[OFR2] TiNbRu2 (Cmcm) (remark: doubtful: it includes the strain energy of another functional's geometry): heat of formation = -0.48 eV/atom
[HSE06 hybrid DFT] trigonal Al1 As1 Ga2 N2 (P3m1), pressure: 4 GPa: volume per atom = 13.9 Å³/atom
[DD-r2SCANH+SOC] tetragonal Cl2 Li1 Rb1 (P4/nmm), under uniaxial strain of +2.4% in the [001] direction, other dimensions fixed: theoretical minimum vertical band gap = 8.608 eV
[r2SCAN meta-GGA] monoclinic Cr1 Cu1 Se4 (P2/m): net magnetic moment μ = 0.00 μ_B/atom
[HSE06+BSE] scheelite SrWO4 (I41/a), under uniaxial strain of +1.5% in the [110] direction, other dimensions fixed: E_b (lowest direct exciton) = 1.829 eV, lowest dipole-allowed exciton energy = 4.573 eV, refractive index at 589 nm including excitonic effects = 1.940 [lab value: unstrained SrWO4 (I41/a): refractive index = 1.8719 (at 589 nm, along c)]
[vdW-DF3-opt1] rhombohedral Ir1 O2 Pd1 (R-3m): electronic density of states near the Fermi level (within about 0.2 eV) = 0.280 states/eV per atom, ⟨v_F⟩ = 3.298 10⁵ m/s
[HSE06 hybrid DFT] tetragonal Co1 N1 Zn3 (P4/mmm): net magnetic moment μ = 0.21 μ_B/atom
[revTPSS] BiAsTe2S (P2/m) (remark: doubtful: the gap is so narrow that the bands may be inverted): directionally averaged hole effective mass (harmonic mean) = 0.262 m₀
[r2SCAN+SOC] tetragonal La1 Li1 Mg1 Pd2 (I-4m2): volume per atom = 20.4 Å³/atom
[HSE06 hybrid DFT] ZrW2Mo5 (I4/mmm): volume per atom = 16.1 Å³/atom
[HSE06 hybrid DFT] cubic C1 Li1 Lu1 (F-43m) (remark: doubtful: it includes the strain energy of another functional's geometry): heat of formation = -0.26 eV/atom
[DFT (PBEsol)] PtCd3 (Pmmm), on the lattice of PtAu3: electron-phonon coupling constant λ = 0.205, 300 K electron mean free path = 25.43 nm
[SCAN] rhombohedral Mg4 O5 Zn1 (R-3m), pressure: 6 GPa: theoretical E_g = 4.41 eV
[r2SCAN meta-GGA] BaPdSi3 (I4mm): electronic density of states near the Fermi level (within about 0.2 eV) = 0.366 states/eV per atom, polarization-averaged intraband plasma energy = 4.970 eV, free-carrier plasma energy in the ab plane = 5.503 eV, unscreened plasma frequency along c = 3.678 eV, directionally averaged resistivity–mean free path product = 15.61 10⁻¹⁶ Ω m², resistivity–mean free path product in the basal plane = 13.31 10⁻¹⁶ Ω m²
[HISS] tetragonal Al1 Cu1 In1 Li1 Se4 (I-4): directionally averaged hole effective mass (harmonic mean) = 0.663 m₀, Hill-averaged shear modulus G_H = 22.82 GPa, Young's modulus E in the Hill approximation = 59.55 GPa, elastic stiffness c11 = 67.75 GPa, elastic stiffness c12 = 39.01 GPa, elastic stiffness c13 = 42.41 GPa
[DFT-LDA] Li2AlH5 (P4/mmm): volume per atom = 9.7 Å³/atom